Computed values

* monoclinic (P21/c) ZrO2 with Gd on 6.25% of the cation sites and compensating vacancies on 1.56% of the O sites, stress-free, one quasi-random Zr30Gd2O63 cell: r²SCAN+rVV10 (remark: not checked against measurements) relative energy with respect to the ferroelectric Pca2_1 phase -22.0 meV per formula unit
* charge-compensated La-doped tetragonal HfO₂ (P42/nmc) with La on 6.25% of cation sites and vacancies on 1.56% of O sites, 0 GPa, Hf₃₀La₂O₆₃ quasirandom supercell, single configuration: DFT-r2SCAN (remark: the same calculation in r2SCAN+rVV10 missed its lab check; the tetragonal cell is distorted, and is tetragonal only on average) relative energy with respect to the ferroelectric Pca2_1 phase 33.5 meV per formula unit
* cation-anion co-doped m-Hf₀.₅Zr₀.₅O₂ (P21/c), Ta on 6.25% of cation sites, N on 3.12% of anion sites, 0 GPa, Hf₁₅Zr₁₅Ta₂O₆₂N₂ quasirandom supercell, single configuration: DFT (LDA) (remark: not checked against measurements) relative energy with respect to the ferroelectric Pca2_1 phase -51.0 meV per formula unit
* La/Ta co-doped tetragonal ZrO₂ (P42/nmc) with 6.25% La and 6.25% Ta on the cation sites, 0 GPa, Zr₂₈La₂Ta₂O₆₄ quasirandom supercell, single configuration: HSE06 on r²SCAN+rVV10 geometries (remark: the same calculation in r2SCAN+rVV10 missed its lab check) relative energy with respect to the ferroelectric Pca2_1 phase 12.1 meV per formula unit
* tetragonal (P42/nmc) ZrO2 with La on 12.5% of the cation sites and compensating vacancies on 3.12% of the O sites, with the dopants filling adjacent cation planes in turn, normal to the polar phase's a axis, variable-cell relaxation to zero stress, Zr₂₈La₄O₆₂ supercell: DFT-r2SCAN (remark: the same calculation in r2SCAN+rVV10 missed its lab check; a more distorted form of the stress-free polar phase is lower; the tetragonal cell is distorted, and is tetragonal only on average) relative energy with respect to the ferroelectric Pca2_1 phase -47.5 meV per formula unit
* monoclinic P21/c HfO₂ co-doped with Lu (6.25%) and Ta (6.25%) on the cation sublattice, 0 GPa, Hf₂₈Lu₂Ta₂O₆₄ quasirandom supercell, single configuration: r²SCAN+rVV10 (remark: not checked against measurements) relative energy with respect to the ferroelectric Pca2_1 phase -40.0 meV per formula unit
* antipolar orthorhombic (Pbca) HfO2 with Ca on 3.12% of the cation sites, compensating vacancies on 1.56% of the O sites and uncompensated vacancies on 1.56% of the O sites, stress-free, one quasi-random Hf31CaO62 cell: HSE06 on r²SCAN+rVV10 geometries (remark: not checked against measurements) relative energy with respect to the ferroelectric Pca2_1 phase -9.9 meV per formula unit
* t-HfO₂ (space group P42/nmc) co-doped with 12.5% Y and 6.25% Ce on cation sites plus 3.12% compensating V_O per O site, 0 GPa, Hf₂₆Y₄Ce₂O₆₂ quasirandom supercell, single configuration: r²SCAN+rVV10 (remark: this method missed its lab check; the polar phase is strongly distorted; the tetragonal cell is distorted, and is tetragonal only on average) relative energy with respect to the ferroelectric Pca2_1 phase 2.3 meV per formula unit